Computed values

According to PBEsol on r2SCAN+rVV10 geometries, a free-standing (111) film of 6 cation layers cut from monoclinic (P21/c) ZrO2 (bare, doped with 1 Ti for Zr per 49 Å² cell, dopants in the second cation layer) (remark: the same calculation in r2SCAN+rVV10 missed its lab check) has a segregation energy from the film's middle (negative if favorable) of -0.143 eV per Ti.

According to r2SCAN on r2SCAN+rVV10 geometries, a free-standing (111) film of 6 cation layers cut from monoclinic (P21/c) Hf0.5Zr0.5O2 (Hf and Zr in alternate planes, bare, doped with 1 Ti for Hf per 49 Å² cell, dopants in the outermost cation layer) (remark: the same calculation in r2SCAN+rVV10 missed its lab check) has a segregation energy from the film's middle (negative if favorable) of -0.360 eV per Ti.